First-principles data

GGA-PBE gives ordered In₀.₂Ga₀.₈As [Imm2] a softest optical mode frequency at q = 0 (negative if unstable) of 49.90 cm-1.